First-principles data

Within DFT-HSE06, a near-interface hydrogen interstitial in SiO2/Si(001) model 2 (5.3 Å into the amorphous SiO2 from interface 1, bonded to 1 O at charge +1, bonded to 1 Si at charge -1) (remark: one site in one model) is found to have a total spin magnetization in charge state 0 of 1 Bohr magnetons, an IAO atomic charge of H for the defect in charge state 0 of 0.01 e and a largest Hirshfeld atomic magnetic moment, on H, in charge state 0 of 0.84 Bohr magnetons.
Within DFT-HSE06, a near-interface Ge dangling bond backed by three Ge, GeO2 on Ge(001) (1.4 Å into the Ge from interface 2) (remark: one site in one model) is found to have a total spin magnetization in charge state -1 of 0.00 Bohr magnetons, a nearest-neighbour distance of the Ge atom (Ge–Ge), q = -1 of 2.531 Å and an IAO atomic charge of Ge for the defect in charge state -1 of -0.02 e.
Within DFT-HSE06, an O vacancy near an interface of the HfO2/SiO2/Si(110) stack (2.2 Å into the amorphous SiO2 from interface 2, the first interface of SiO2 with HfO2, at a site bonded to 1 Hf + 1 Si) (remark: one site in one model) is found to have a total spin magnetization in charge state +1 of 1 Bohr magnetons, a shortest distance between neighboring atoms across the vacancy, Si-Hf, charge state +1 of 3.72 Å and a largest Hirshfeld atomic magnetic moment, on Si, in charge state +1 of 0.56 Bohr magnetons.
the P-for-Si substitution at an undercoordinated Si site (three Si–N back bonds, one dangling bond) near the interface in SiO2-capped Si3N4 (2.0 Å into the amorphous Si3N4 from interface 1) was studied in DFT-HSE06 (remark: one site in one model), where its total spin magnetization in charge state +1 equals 1 Bohr magnetons, its nearest-neighbour distance of the P atom (P–N), q = +1 equals 1.623 Å, its IAO atomic charge of P for the defect in charge state +1 equals 1.42 e and its largest Hirshfeld atomic magnetic moment, on P, in charge state +1 equals 0.55 Bohr magnetons.
O vacancy in the vicinity of the a-Al2O3/a-ZrO2 interface (3.0 Å into the amorphous Al2O3 from interface 1, at a site bonded to 3 Al) was studied in DFT-HSE06 (remark: one site in one model), where its total spin magnetization in charge state 0 equals 0.00 Bohr magnetons and its shortest Al–Al internuclear distance across the vacancy with defect charge q = 0 equals 2.90 Å.
Within DFT-HSE06, a Si dangling bond (backed by three C) with N in place of the Si near the interface of Al2O3 on 4H-SiC(0001) (0.9 Å into the 4H-SiC from interface 1, the Si face, (0001), of 4H-SiC against Al2O3) (remark: one site in one model) is found to have a total spin magnetization in charge state 0 of 0.00 Bohr magnetons, a nearest-neighbour distance of the N atom (N–C), q = 0 of 1.573 Å and an IAO atomic charge of N for the defect in charge state 0 of -0.25 e.
Within DFT-HSE06, extra H atom at an interstitial site near the amorphous Al2O3/amorphous InGa3Zn2O8 interface (5.7 Å into the amorphous Al2O3 from interface 2, bonded to 1 O at charge +1, bonded to 2 Al at charge -1) (remark: one site in one model) is found to have a total spin magnetization in charge state +1 of 0.00 Bohr magnetons, a nearest-neighbour distance of the H atom (H–O), q = +1 of 0.969 Å and an IAO atomic charge of H for the defect in charge state +1 of 0.40 e.
N_Se in freestanding 1L WSe2 (2H phase, biaxial strain ε = −2%) was studied in DFT-HSE06 (remark: such sites, shapes and spins missed their lab check), where its total spin magnetisation (q = -1) equals 0.0 Bohr magnetons, its d(N–W) to the nearest neighbour at q = -1 equals 1.99 Å and its Bader (QTAIM) charge of the N atom, q = -1 equals -1.33 e.
Within DFT-HSE06, oxygen vacancy with incorporated nitrogen near the interface of amorphous SiO2 on amorphous InGaZnO4, model 2 (1.3 Å into the amorphous InGaZnO4 from interface 2) (remark: one site in one model; the passivant doesn't stay bonded at the defect) is found to have a total spin magnetization in charge state +4 of 1 Bohr magnetons, a nearest-neighbour distance of the N atom (N–O), q = +4 of 1.143 Å, an IAO atomic charge of N for the defect in charge state +4 of 0.17 e and a largest Hirshfeld atomic magnetic moment, on N, in charge state +4 of 0.52 Bohr magnetons.
Within DFT-HSE06, interstitial O inside the layer in free-standing monolayer 2H-MoTe2 (remark: such sites, shapes and spins missed their lab check) is found to have a total spin magnetisation (q = -1) of 1 Bohr magnetons, a d(O–Mo) to the nearest neighbour at q = -1 of 2.09 Å and a Bader (QTAIM) charge of the O atom, q = -1 of -1.20 e.
Within DFT-HSE06, isolated zirconium adatom on an unsupported 2H-WS2 monolayer (remark: the same atoms are lower as another defect; such sites, shapes and spins missed their lab check) is found to have a total spin magnetisation (q = -1) of 5 Bohr magnetons, a d(Zr–S) to the nearest neighbour at q = -1 of 2.44 Å, a z(Zr) − z(outer atomic plane), charge state q = -1 of 1.61 Å and a Bader (QTAIM) charge of the Zr atom, q = -1 of 1.01 e.
sulfur atom replacing selenium in a free-standing 1T-SnSe2 monolayer was studied in DFT-HSE06 (remark: such sites, shapes and spins missed their lab check), where its total spin magnetisation (q = +2) equals 0.0 Bohr magnetons, its d(S–Sn) to the nearest neighbour at q = +2 equals 2.55 Å, its Bader (QTAIM) charge of the S atom, q = +2 equals -0.84 e, its total spin magnetisation (q = 0) equals 0.0 Bohr magnetons, its d(S–Sn) to the nearest neighbour at q = 0 equals 2.59 Å and its Bader (QTAIM) charge of the S atom, q = 0 equals -0.88 e.